Substitutional Co in diamond cubic Si (charge 0, spin 1/2, about C3v symmetry, nucleus: Si with 4 Si at 2.35 to 2.38 Å, 3.81 Å from the atom with the most spin, mean of 6 alike) was studied in PBEsol on HSE06 geometries (remark: not fully relaxed; another electronic state than HSE06's; may be spin-contaminated; the isotropic part lacks core polarization), where its isotropic hyperfine constant a(²⁹Si) equals 1.46 MHz and its axial spin-dipolar term b of the ²⁹Si A-tensor (A∥ = a$_{iso}$ + 2b) equals 0.24 MHz.